Calculated properties

1. alpha-quartz SiO2 in P3221, As on Si's site next to interstitial F, charge -1, spin 1/2, about C1 symmetry, nucleus: O with 1 Si at 1.60 Å and 1 As at 1.84 Å, 1.84 Å from the atom with the most spin: PBEsol on HSE06 geometries (remark: this charge is never the stable one) isotropic ¹⁷O hyperfine coupling a -103 MHz, axial ¹⁷O hyperfine coupling b (A∥ = a + 2b) -21.1 MHz, quadrupole coupling eQVzz/h of ¹⁷O -5.40 MHz, net spin on the atom (in its Voronoi cell) 0.133 electrons
2. monoclinic HfO$_{2}$ in P2$_{1}$/c, monoclinic, pair made of an O-site vacancy and a La substitutional on Hf, charge -2, spin 1/2, on the O site with 3 Hf at a mean 2.08 Å, about C1 symmetry, nucleus: O with 4 Hf at 2.14 to 2.23 Å, 2.2 Å from the atom with the most spin: DD-PBE0 on HSE06 geometries isotropic ¹⁷O hyperfine coupling a -1.54 MHz, axial ¹⁷O hyperfine coupling b (A∥ = a + 2b) -4.30 MHz, quadrupole coupling eQVzz/h of ¹⁷O 0.28 MHz, net spin on the atom (in its Voronoi cell) 0.057 electrons